DFT results

r²SCAN+rVV10 run on CrPS₄ (C2/m), (111) face, S-terminated, with S and Cr beneath finished: surface energy = 0.35 J/m²
r2SCAN meta-GGA run on PdScF₆ (P1̄), (010) face, F-terminated, with 2 F beneath finished: surface energy = 0.51 J/m²
r2SCAN meta-GGA run on DyMoB4 (Pbam), (100) surface, ending in B (out of DyMoB) over B, DyMoB (out of DyMoB2) and B finished: surface energy = 2.91 J/m²
r²SCAN+rVV10 run on Sc2TeSe2 (Immm), (001) surface, ending in half a plane of Te over Sc finished: surface energy = 0.67 J/m²
r2SCAN meta-GGA run on CaFeO3 (Pnma), (100) surface, ending in 2 O over Ca finished: surface energy = 1.00 J/m²
r2SCAN meta-GGA run on Fe5SiB2 (I4/mcm), (101) surface, ending in half a plane of Si over Fe finished: surface energy = 2.66 J/m²
r2SCAN meta-GGA run on Pt₃In₇ (Im3̄m), (100) face, terminated by half a plane of In, with PtIn₄ beneath finished: surface energy = 1.17 J/m²
r²SCAN+U run on monoclinic La₂NiMnO₆, (010) face, terminated by 2 O, with La₂NiMnO₂ beneath finished: surface energy = 1.45 J/m²
r2SCAN meta-GGA run on Mg₂PtSi (P6₃/mmc), (101̄0) face, terminated by half a plane of Si, with Mg₂Pt beneath finished: surface energy = 1.15 J/m²
r2SCAN meta-GGA run on MgNb₃O₈ (Cm), (010) face, MgNb₃O₈-terminated, with MgNb₃O₈ beneath finished: surface energy = 0.83 J/m²
r²SCAN+rVV10 run on Ca₂N (R3̄m), (0001) face, Ca-terminated, with N beneath finished: surface energy = 0.57 J/m²
r²SCAN+rVV10 run on Ag2BeSnTe4 (I-42m), (001) surface, ending in half a plane of Ag over 2 Te finished: surface energy = 0.42 J/m²
r²SCAN+U run on FeNbF6 (P-1), (-111) surface, ending in F over 2 F finished: surface energy = 0.27 J/m²
r²SCAN+rVV10 run on Rb₂HgSnTe₄ (I4̄2m), (101) face, terminated by half a plane of RbSn, with Te beneath finished: surface energy = 0.47 J/m²
r²SCAN+rVV10 run on Sr₂ScAlSe₅ (Cmc2₁), (100) face, Sr₂ScAlSe₅-terminated, with Sr₂ScAlSe₅ beneath finished: surface energy = 0.94 J/m²
r²SCAN+U run on Ni2Sc2O7 (Fd-3m), (110) surface, ending in half a plane of O over half a plane of NiSc, half a plane of O and NiScO3 finished: surface energy = 1.71 J/m²
r²SCAN+rVV10 run on Y₃C₂ (P3̄m1), (0001) face, Y-terminated, with C beneath finished: surface energy = 0.67 J/m²
r²SCAN+rVV10 run on GeAs₄Se₇ (P3̄m1), (101̄4) face, Se-terminated, with Se and GeAs₄Se₃ beneath finished: surface energy = 0.31 J/m²
r2SCAN meta-GGA run on Nd₃NiGaS₇ (P6₃), (101̄0) face, terminated by half a plane of Ni, with 2 S beneath finished: surface energy = 0.71 J/m²
r2SCAN meta-GGA run on MgRu2O6 (P42/mnm), (110) surface, ending in 2 O over O finished: surface energy = 1.15 J/m²
r2SCAN meta-GGA run on Y₆SbO₁₂ (R3̄), (213̄4) face, YO₃-terminated, with Y₄SbO₆ beneath finished: surface energy = 1.23 J/m²
r2SCAN meta-GGA run on marcasite-type FeSe2 (Pnnm), (100) surface, ending in Se over Fe finished: surface energy = 1.39 J/m²
r²SCAN+rVV10 run on Sr₂ZnAsP (Cmc2₁), (130) face, Sr-terminated, with Zn beneath finished: surface energy = 0.81 J/m²
r2SCAN meta-GGA run on Zr₃Al₂ (P4₂/mnm), (101) face, Al-terminated, with Zr beneath finished: surface energy = 1.80 J/m²
r2SCAN meta-GGA run on Ga2GeO4 (Ama2), (010) surface, ending in half a plane of O over Ge finished: surface energy = 0.81 J/m²
r2SCAN meta-GGA run on BaTiO3 (C2221), (110) surface, ending in BaO (out of Ba2Ti2O2) over 2 O, BaTi2O (out of Ba2Ti2O2) and 4 O finished: surface energy = 1.00 J/m²
r2SCAN meta-GGA run on EuRh₂ (Fd3̄m), (311) face, terminated by half a plane of Rh, with Eu beneath finished: surface energy = 1.59 J/m²
r²SCAN+U run on CrCl2 (Pnnm), (110) surface, ending in Cl over Cl and 2 Cr finished: surface energy = 0.09 J/m²
r2SCAN meta-GGA run on AlN (Fm-3m), (110) surface, ending in AlN over AlN finished: surface energy = 3.52 J/m²
r²SCAN+rVV10 run on Mn₂PtS₆ (C2/m), (201̄) face, terminated by 3 S, with Mn₂Pt beneath finished: surface energy = 0.17 J/m²
r2SCAN meta-GGA run on Ag2CrO2(PO4) (C2/m), (20-1) surface, ending in 2 Ag over O finished: surface energy = 0.36 J/m²
r²SCAN+rVV10 run on C₂H₅KN₃O₃PS₂ (P1̄), (11̄0) face, S-terminated, with half a plane of H and HN beneath finished: surface energy = 0.20 J/m²